DFT results

- CrN3NbZr (I4mm), (001) plane strained biaxially by +0.5%: PBE density of electronic states g(E) within roughly 0.4 eV on either side of the Fermi level 0.407 states/eV per atom, strain energy per atom 0.872 meV atom⁻¹, average in-plane stress (tensile positive) 2.612 GPa
- C2TaTi (Imma): PBEsol density of electronic states g(E) within roughly 0.4 eV on either side of the Fermi level 0.290 states/eV per atom, energy relative to the R-3m ordering -3.522 meV atom⁻¹
- BaSrAu10 (P6/mmm), +0.8% uniaxial strain along [0001]: PBEsol+D3(BJ) density of electronic states g(E) within roughly 0.4 eV on either side of the Fermi level 0.362 states/eV per atom
- C2NbTa (P-6), fixed TaNbN2 cell: PBE density of electronic states g(E) within roughly 0.4 eV on either side of the Fermi level 0.584 states/eV per atom
- BiInNb (Cc): LDA density of electronic states g(E) within roughly 0.4 eV on either side of the Fermi level 0.617 states/eV per atom
- Ni7PtSi4 (Pmm2): PBE density of electronic states g(E) within roughly 0.4 eV on either side of the Fermi level 0.531 states/eV per atom
- Sn2Si4C3Ge3 (P3m1), +1.2% biaxial strain in the (0001) plane: LDA density of electronic states g(E) within roughly 0.4 eV on either side of the Fermi level 0.184 states/eV per atom
- RhRu5 (P-3m1): PBE density of electronic states g(E) within roughly 0.4 eV on either side of the Fermi level 0.944 states/eV per atom
- I2MoP2W (Pmc21), +2% axial strain along [001] at fixed cross-section: r²SCAN+D3(BJ) density of electronic states g(E) within roughly 0.4 eV on either side of the Fermi level 0.550 states/eV per atom, strain energy per atom 3.850 meV atom⁻¹, uniaxial stress (tension positive) 2.896 GPa
- MoN3W2 (P-62c): TPSS density of electronic states g(E) within roughly 0.4 eV on either side of the Fermi level 0.561 states/eV per atom
- N6Nb3Ta2Ti (P3m1), (0001) plane strained biaxially by -0.8%: PBEsol density of electronic states g(E) within roughly 0.4 eV on either side of the Fermi level 0.294 states/eV per atom, strain energy per atom 3.412 meV atom⁻¹, average in-plane stress (tensile positive) -6.346 GPa
- Mo2S8TaW (Pmm2), +1.6% axial strain along [001] at fixed cross-section: GFN1-xTB (tight binding) density of electronic states g(E) within roughly 0.4 eV on either side of the Fermi level 0.308 states/eV per atom, strain energy per atom 2.265 meV atom⁻¹, uniaxial stress (tension positive) 2.580 GPa
- C4Ta3V (P21/m), (001) plane strained biaxially by +2%: PBE density of electronic states g(E) within roughly 0.4 eV on either side of the Fermi level 0.397 states/eV per atom
- Sc2Ge2Te5 (P3m1), P3m1 order with 36% unlike pairs: LDA density of electronic states g(E) within roughly 0.4 eV on either side of the Fermi level 0.249 states/eV per atom
- rhombohedral antimony (R-3m): LDA density of electronic states g(E) within roughly 0.4 eV on either side of the Fermi level 0.162 states/eV per atom
- FeSb3 (Im-3), -2.4% uniaxial strain along [111], other dimensions held: PBE density of electronic states g(E) within roughly 0.4 eV on either side of the Fermi level 0.731 states/eV per atom, spin polarization near the Fermi level -65.67 %, maximum site-projected spin moment 0.973 Bohr magnetons, strain energy per atom 5.698 meV atom⁻¹, uniaxial stress (tension positive) -3.157 GPa
- Hf3TiW8 (R3m), -0.8% uniaxial strain along [0001]: PBE density of electronic states g(E) within roughly 0.4 eV on either side of the Fermi level 0.474 states/eV per atom, strain energy per atom 1.071 meV atom⁻¹, uniaxial stress (tension positive) -2.191 GPa
- CsW2C6 (Fd-3m), on the lattice of CsW2O6: PBE density of electronic states g(E) within roughly 0.4 eV on either side of the Fermi level 0.461 states/eV per atom
- BaIr6ScSi4 (P6/mmm), pressurized to 12 GPa: PBEsol (remark: doubtful) density of electronic states g(E) within roughly 0.4 eV on either side of the Fermi level 0.324 states/eV per atom
- HfN6Nb2Ti2Zr (P3m1), (0001) plane strained biaxially by -2.4%: PBEsol density of electronic states g(E) within roughly 0.4 eV on either side of the Fermi level 0.368 states/eV per atom, average in-plane stress (tensile positive) -12.40 GPa
- S3SeVW (P3m1): LDA density of electronic states g(E) within roughly 0.4 eV on either side of the Fermi level 0.342 states/eV per atom, spin polarization near the Fermi level -10.40 %, maximum site-projected spin moment 0.592 Bohr magnetons
- HfN4Ti2Zr (F222): PW91 density of electronic states g(E) within roughly 0.4 eV on either side of the Fermi level 0.406 states/eV per atom
- NiAs-type chromium antimonide, opposite spins on successive (10-10) layers: PBEsol density of electronic states g(E) within roughly 0.4 eV on either side of the Fermi level 0.708 states/eV per atom, maximum site-projected spin moment 2.826 Bohr magnetons [experimental value: CrSb (P63/mmc): ordered moment = 2.7 μB (for Cr, 298 K, neutron diffraction)]
- S3SeSn4Te4 (P3m1): PBE (remark: doubtful: the average over energy may be far from the value at the Fermi level itself, and can even change the other way) density of electronic states g(E) within roughly 0.4 eV on either side of the Fermi level 0.385 states/eV per atom
- Mo3S8Ta (Pmm2), uniaxially strained by -1.6% along [001]: PBE+D3(BJ) density of electronic states g(E) within roughly 0.4 eV on either side of the Fermi level 0.233 states/eV per atom, strain energy per atom 3.212 meV atom⁻¹, uniaxial stress (tension positive) -3.519 GPa
- PtNi3Si4 (Pmc21), -2% uniaxial strain along [100]: PBE density of electronic states g(E) within roughly 0.4 eV on either side of the Fermi level 0.288 states/eV per atom, uniaxial stress (tension positive) -2.530 GPa
- ReS8TiW2 (P3m1), uniaxially strained by +1% along [11-20]: PBE+D3(BJ) (remark: doubtful) density of electronic states g(E) within roughly 0.4 eV on either side of the Fermi level 0.296 states/eV per atom, spin polarization near the Fermi level 12.58 %, maximum site-projected spin moment 0.315 Bohr magnetons
- S4SeTe3Ti4 (Pm): PBE density of electronic states g(E) within roughly 0.4 eV on either side of the Fermi level 0.547 states/eV per atom
- Mo3N6WZr2 (P3m1), (11-20) plane strained biaxially by -1%: r2SCAN density of electronic states g(E) within roughly 0.4 eV on either side of the Fermi level 0.369 states/eV per atom, strain energy per atom 4.682 meV atom⁻¹, average in-plane stress (tensile positive) -6.855 GPa
- BrH5Pb3 (Cmc21), pressurized to 4.5 GPa: PBEsol density of electronic states g(E) within roughly 0.4 eV on either side of the Fermi level 0.103 states/eV per atom
- MoN2Zr (C2/m): r2SCAN (remark: doubtful: the average over energy may be far from the value at the Fermi level itself, and can even change the other way) density of electronic states g(E) within roughly 0.4 eV on either side of the Fermi level 0.372 states/eV per atom
- Al4Zr2C5 (R-3m): WC density of electronic states g(E) within roughly 0.4 eV on either side of the Fermi level 0.172 states/eV per atom